Computed values

Task: estimate the DD-PBE0 on HSE06 geometries result for the Sr–vacancy complex (Sr_{Hf}–V_{O}) in baddeleyite-type hafnium dioxide (charge +1, spin 1/2, on the O site with 3 Hf at a mean 2.08 Å, about C1 symmetry, nucleus: Sr with 7 O at 2.29 to 3.08 Å, part of the defect, 2.34 Å from the atom with the most spin) (remark: this charge is never the stable one; the isotropic part lacks core polarization).
Answer: a_iso(⁸⁷Sr) -8.80 MHz and axial hyperfine constant b(⁸⁷Sr) (with A∥ = a + 2b) -4.10 MHz

Q: What does HSE06 give for the Na–Na complex (Na_{Sr}–Na_{Sr}) in tetragonal strontium titanium oxide (charge -1, spin 1/2, about C1 symmetry, nucleus: Sr with 12 O at 2.59 to 2.93 Å, 2.79 Å from the atom with the most spin) (remark: this charge is never the stable one; some of the distortion may be the host's own; the isotropic part lacks core polarization)?
A: The a_iso(⁸⁷Sr) is 2.87 MHz and the axial hyperfine constant b(⁸⁷Sr) (with A∥ = a + 2b) is -0.14 MHz.